First-principles data

Mg4MnV3P4O17HF3 (P1) by r2SCAN+U => formation energy from the elements -2.7 eV per atom